Simulation summary

1. magnesium oxide (Fm$\bar{3}$m), carbon replacing oxygen (C$_{O}$), N↑ − N↓ equivalent to 2 μB at q = 0 and 1 μB at q = -1: DFT-HSE06 (remark: such values missed their lab check) relaxation energy (charge 0, from the geometry of charge -1) 1.19 eV, Huang Rhys factor (charge 0, from the geometry of charge -1) 18, effective phonon energy (charge 0, along the 0/-1 configuration coordinate) 58 meV, relaxation energy (charge -1, from the geometry of charge 0) 1.21 eV, Huang Rhys factor (charge -1, from the geometry of charge 0) 18, effective phonon energy (charge -1, along the 0/-1 configuration coordinate) 59 meV
2. hcp Ru Σ7 (21$\bar{3}$0)[0001] symmetrical tilt grain boundary with Ga impurity, one solute per 0.61 nm² of boundary area: DFT-r2SCAN (remark: only its sign was checked against measurements; the host has moments that may be an artifact) Rice-Wang change in the work of separation per solute atom (negative if embrittling) (solute left where the cleavage finds it) -0.88 eV, change in the work of separation per area (solute left where the cleavage finds it) -0.23 J/m²
3. vanadium aluminum carbide (P6$_{3}$/mmc), Mn+1AXn (MAX) phase, pulled along [0001], remaining stress components fully relaxed: DFT-r2SCAN transverse strain (perpendicular to the load and to [2-1-10], at 1% tensile strain) -0.2 %, transverse strain (perpendicular to the load and to [2-1-10], at 2.5% tensile strain) -0.5 %, transverse strain (perpendicular to the load and to [2-1-10], at 5% tensile strain) -1.0 %, transverse strain (perpendicular to the load and to [2-1-10], at 7.5% tensile strain) -1.3 %, transverse strain (perpendicular to the load and to [2-1-10], at 10% tensile strain) -1.6 %, transverse strain (perpendicular to the load and to [2-1-10], at 12.5% tensile strain) -1.8 %
4. clean NiAl(110) surface, surface Al atom (bonded to 6 Ni and 2 Al, and to Cl of the adsorbate; 0.1 Å above the adsorbate-free surface's top heavy atom; one of 4 alike) beside intact adsorbed NbCl5, adsorption density 1.08 nm⁻²: r2SCAN on r2SCAN+rVV10 geometries Bader charge of Al (ground state) 1.78 e, Bader charge of Al (with the core hole, counting its charge) 0.33 e
5. melt-quenched amorphous InGaZnO$_{4}$ (quench rate 270 K/ps), Zn atom (bonded to 4 O; to 3 O without the defect; 2.52 Å from the defect) at interstitial H (charge +1; as a hydroxyl; nearest metals Zn at 2.3 Å, Zn at 2.5 Å, Ga at 2.7 Å, Ga at 3.0 Å and In at 3.0 Å): LAK on r2SCAN geometries (remark: such values missed their lab check; a learned potential made the glass) quadrupole coupling C_Q of ⁶⁷Zn 17.8 MHz
6. hafnium oxide (Pca2$_{1}$), titanium replacing hafnium adjacent to an oxygen vacancy defect (Ti$_{Hf}$–Vac$_{O}$), charge +1, spin 1/2, on the O site with 4 Hf at a mean 2.18 Å, about C1 symmetry, nucleus: O with 2 Hf at 2.05 to 2.09 Å and 1 Ti at 2.14 Å, 2.14 Å from the atom with the most spin: DFT-HSE06 (remark: the electron may be partly the host's own) isotropic ¹⁷O hyperfine coupling a 1.80 MHz, axial ¹⁷O hyperfine coupling b (A∥ = a + 2b) -2.37 MHz, quadrupole coupling eQVzz/h of ¹⁷O 2.66 MHz, field-gradient asymmetry η 0.48, net spin on the atom (in its Voronoi cell) 0.022 electrons, net p spin on the atom (in its PAW sphere) 0.002 electrons
7. gas-phase reaction Ru(C2H5)Cp(CO)2 + Si(CH3)(OSiH3)3 → Ru(CH3)Cp(CO)2 + Si(OSiH3)3(CH2CH3), second reactant: a molecular model of a methyl; surface modeled: a low-k organosilicate: ωB97X-D3(BJ) Ru-C distance (reacting bond in the first reactant) 2.13 Å, Ru-C Mayer bond order (reacting bond in the first reactant) 0.91, Hirshfeld charge on the Ru in the first reactant 0.33 e, Si-C distance (reacting bond in the second reactant) 1.84 Å, Si-C Mayer bond order (reacting bond in the second reactant) 1.22, Hirshfeld charge on the Si at the reaction site in the second reactant 0.57 e
8. short-circuited Mo(110)/Pca2_1-HfO$_{2}$(001)/Mo(110) heterostructure, 8 cation planes thick, bcc Mo strained to fit the film, abrupt single-domain model, polarization counted from cubic fluorite, with 1/2 O added for each outermost cation at its top interface, polarized toward the top interface: PBEsol on r2SCAN+rVV10 geometries (remark: not checked against measurements) shift of the top interface's electron barrier from the stoichiometric interface's -0.65 eV
9. gaseous CdBr2, name: cadmium dibromide: binary-encounter-Bethe (BEB) theory on G0W0 levels//ωB97X-D3(BJ) (remark: not checked against measurements) total electron-impact ionization cross section at 100 eV 12.2 Å², total electron-impact ionization cross section at 200 eV 9.50 Å², total electron-impact ionization cross section at 500 eV 5.58 Å², total electron-impact ionization cross section at 1000 eV 3.39 Å²
10. substoichiometric polar Pca2_1 ZrO$_{2}$ with uncompensated oxygen vacancies occupying 3.12% of the O sublattice, biaxially strained (0%) (001) film, Zr$_{32}$O$_{62}$ cell, single-domain polarization reversal passing through the tetragonal phase: HSE06 on r2SCAN+rVV10 geometries calculated band gap (at the transition state) 1.97 eV
11. GaN(10-10), with one NH2 on each top Ga and one H on each top N, gain peak (mostly the bend of NH bonded to Ga and Si) in the infrared difference spectrum (after less before, reacting groups only, field normal to the surface, 20 cm-1 line width) of the step N-H* + SiMe3(NMe2) → N-SiMe3* + HNMe2, 1.0 nm² cell: r2SCAN+rVV10 (remark: the product may have lower forms) harmonic wavenumber 1179 cm-1
12. amorphous multicomponent oxide with In, Ga and Zn cations in a mole ratio of 2:1:2, O atom (bonded to 2 In and 1 Ga at 1.83 to 2.22 Å), pristine, quenched model 5: LAK on r2SCAN geometries (remark: such values missed their lab check; a learned potential made the glass) quadrupole coupling C_Q of ¹⁷O 4.50 MHz
13. S-for-anion substituted P42/nmc HfO$_{2}$, 1.56% of the anion sites, variable-cell relaxation to zero stress, Hf$_{32}$O$_{63}$S supercell: DFT (LDA) (remark: the same calculation in r2SCAN+rVV10 missed its lab check; the tetragonal cell is distorted, and is tetragonal only on average) energy relative to the polar Pca21 phase 73.9 meV per formula unit
14. amorphous multicomponent oxide with In, Ga and Zn cations in a mole ratio of 3:1:1, O atom (bonded to 4 In; 3.89 Å from the defect) at an O vacancy (charge +2; the missing O was bonded to 4 In; nearest metals In at 2.2 Å, In at 2.4 Å, In at 2.5 Å, In at 2.8 Å and Zn at 3.3 Å): DFT-r2SCAN (remark: not checked against measurements; a learned potential made the glass; includes a lasting rearrangement of the glass; without the cell's charged background, about 0.2 eV higher per unit of positive charge; with the core hole its sign may differ) initial-state O 1s binding-energy shift (relative to its element's mean in the defect-free film) -0.09 eV, initial-state O 1s binding-energy shift (relative to the same atom without the defect) -0.07 eV
15. reaction Mo(N(CH3)2)4* → Mo(CH3NCH2)(N(CH3)2)3* + H* on Si-terminated tetragonal MoSi2(112) precovered with 4.8 H per nm², 1.65 nm² surface supercell: harmonic transition-state theory on optB88-vdW//rev-vdW-DF2 (remark: the same calculation in rev-vdW-DF2 missed its lab check on clean surfaces' barriers; the surface itself rearranges; any barrier to entering the layer is left out; may be too fast, as any rise to the separated fragments isn't counted) log10 of the reaction probability per collision from the gas (300 °C, if the layer doesn't block it) 0.0
16. ordered Hf$_{0.5}$Zr$_{0.5}$O$_{2}$ (Pc), lanthanum replacing hafnium adjacent to titanium replacing hafnium (La$_{Hf}$–Ti$_{Hf}$), polar orthorhombic phase, Hf and Zr in alternate (001) planes, charge 0, spin 1/2, about C1 symmetry, nucleus: Hf with 7 O at 2.09 to 2.19 Å, 2.13 Å from the atom with the most spin: DFT-HSE06 (remark: a lower, rearranged state exists) net spin on the atom (in its Voronoi cell) -0.008 electrons, net p spin on the atom (in its PAW sphere) -0.001 electrons, net d spin on the atom (in its PAW sphere) -0.007 electrons